Simulation summary

DFT (r2SCAN) gives a (001) slab of holmium zinc sulfide Ho2ZnS4 [Pnma] (terminated by Zn over a half layer of S, S and 4 Ho) (remark: 4f levels left out) a position of filled surface states above the valence band edge of 0.19 eV and a direction-averaged surface stress (tensile positive) of -0.2 N/m.
DFT (r2SCAN) predicts that the NH4BPO4F(110) surface [P213] (terminated by H over H, a half layer of N2O2, 3 H and NH2BPO2F) has a position of filled surface states above the valence band edge of 1.07 eV and a direction-averaged surface stress (tensile positive) of -0.1 N/m.
DFT (r2SCAN) predicts that the (010) surface of SrAl2SiO3N2 [P212121] (ending in Sr over N (out of AlN), Al (out of AlN) and O) has a position of filled surface states above the valence band edge of 1.66 eV, a bulk CBM minus lowest unoccupied surface-state energy of 0.71 eV and a direction-averaged surface stress (tensile positive) of -1.3 N/m.
DFT (r2SCAN) predicts that the (100) surface of orthorhombic BeSiN2 [Pna21] (ending in BeSiN2 over BeSiN2) has a position of filled surface states above the valence band edge of 0.94 eV, a bulk CBM minus lowest unoccupied surface-state energy of 2.02 eV and a direction-averaged surface stress (tensile positive) of -1.6 N/m.
DFT (r2SCAN) predicts that a (14-50) slab of lanthanum rhodium oxide La3RhO6 [R-3] (terminated by LaO2 over LaRhO2) has a position of filled surface states above the valence band edge of 0.10 eV, a bulk CBM minus lowest unoccupied surface-state energy of 1.37 eV and a direction-averaged surface stress (tensile positive) of 0.6 N/m.
r2SCAN+U gives the tetragonal MnV2O4(110) surface [I41/a] (terminated by a half layer of Mn over 2 O) a position of filled surface states above the valence band edge of 0.30 eV and a direction-averaged surface stress (tensile positive) of 0.7 N/m.
DFT (r2SCAN) predicts that a (011) slab of barium ruthenium oxide BaRuO4 [P21/c] (terminated by O over O and BaRu) has a position of filled surface states above the valence band edge of 0.19 eV and a direction-averaged surface stress (tensile positive) of 0.7 N/m.
DFT (r2SCAN) gives the SrCaCu(PO4)2(01-1) surface [P-1] (terminated by O over O and CuO2) a position of filled surface states above the valence band edge of 0.17 eV, a bulk CBM minus lowest unoccupied surface-state energy of 0.66 eV and a direction-averaged surface stress (tensile positive) of 1.0 N/m.
r2SCAN+rVV10 gives the La2OSe2(001) surface [Pnma] (terminated by Se over La, La, O, Se and Se) a position of filled surface states above the valence band edge of 0.16 eV and a direction-averaged surface stress (tensile positive) of -0.3 N/m.
DFT (r2SCAN) gives the tetragonal YOF(100) surface [P4/nmm] (terminated by YOF over YOF) a position of filled surface states above the valence band edge of 0.18 eV, a bulk CBM minus lowest unoccupied surface-state energy of 1.06 eV and a direction-averaged surface stress (tensile positive) of 1.1 N/m.
DFT (r2SCAN) predicts that the BaSb2O6(10-10) surface [P-31m] (terminated by a half layer of BaO2 over Sb) has a position of filled surface states above the valence band edge of 0.65 eV and a direction-averaged surface stress (tensile positive) of 0.2 N/m.
DFT (r2SCAN) predicts that the ordered Hf0.5Zr0.5O2(10-1) surface [P21] (terminated by 2 O over O) has a position of filled surface states above the valence band edge of 0.42 eV, a bulk CBM minus lowest unoccupied surface-state energy of 0.11 eV and a direction-averaged surface stress (tensile positive) of -0.7 N/m.
DFT (r2SCAN) predicts that the ordered In0.25Al0.75P(100) surface [P-43m] (terminated by a half layer of InAl over 2 P) has a position of filled surface states above the valence band edge of 0.25 eV and a direction-averaged surface stress (tensile positive) of 1.1 N/m.
DFT (r2SCAN) predicts that the (001) surface of Ba2B2O5 [P21/c] (ending in O over Ba) has a position of filled surface states above the valence band edge of 0.20 eV and a direction-averaged surface stress (tensile positive) of 1.0 N/m.
r2SCAN+rVV10 predicts that a (001) slab of cesium gallium chloride CsGaCl4 [Pnma] (terminated by Cl over Cl and CsCl2) has a position of filled surface states above the valence band edge of 0.21 eV and a direction-averaged surface stress (tensile positive) of 0.1 N/m.
DFT (r2SCAN) predicts that the (010) surface of BaTiO3 [Amm2] (ending in half a plane of O over BaTiO) has a position of filled surface states above the valence band edge of 0.11 eV and a direction-averaged surface stress (tensile positive) of -0.1 N/m.
r2SCAN+U gives the olivine FePO4(101) surface [Pnma] (terminated by 2 O over O) a position of filled surface states above the valence band edge of 0.47 eV, a bulk CBM minus lowest unoccupied surface-state energy of 0.81 eV and a direction-averaged surface stress (tensile positive) of 0.3 N/m.
DFT (r2SCAN) gives the cubic SrZrO3(110) surface (terminated by a half layer of O over SrZrO) a position of filled surface states above the valence band edge of 0.24 eV and a direction-averaged surface stress (tensile positive) of 2.1 N/m.
DFT (r2SCAN) predicts that a (10-10) slab of barium magnesium hydride Ba2MgH6 [P-3m1] (terminated by BaH over 2 H) has a position of filled surface states above the valence band edge of 0.11 eV and a direction-averaged surface stress (tensile positive) of 0.3 N/m.
DFT (r2SCAN) gives the (210) surface of cubic perovskite CsCdF3 [Pm-3m] (ending in half a plane of CsF over CdF2) a position of filled surface states above the valence band edge of 0.13 eV, a bulk CBM minus lowest unoccupied surface-state energy of 0.22 eV and a direction-averaged surface stress (tensile positive) of 0.2 N/m.
DFT (r2SCAN) predicts that a (310) slab of bismuth titanium oxide Bi2TiO5 [Cmc21] (terminated by O over O) has a position of filled surface states above the valence band edge of 0.17 eV and a direction-averaged surface stress (tensile positive) of 0.0 N/m.
DFT (r2SCAN) gives the (011) surface of SrAl2S4 [Cccm] (ending in 2 S over Al) a position of filled surface states above the valence band edge of 0.18 eV and a direction-averaged surface stress (tensile positive) of 0.9 N/m.
DFT (r2SCAN) gives a (110) slab of diopside (CaMgSi2O6) (terminated by O over Mg) a position of filled surface states above the valence band edge of 0.43 eV, a bulk CBM minus lowest unoccupied surface-state energy of 0.38 eV and a direction-averaged surface stress (tensile positive) of 1.2 N/m.
DFT (r2SCAN) gives a (10-10) slab of barium gallium oxide BaGa4O7 [P63/m] (terminated by BaGa2O4 over Ga4O6) a position of filled surface states above the valence band edge of 0.43 eV and a direction-averaged surface stress (tensile positive) of 1.0 N/m.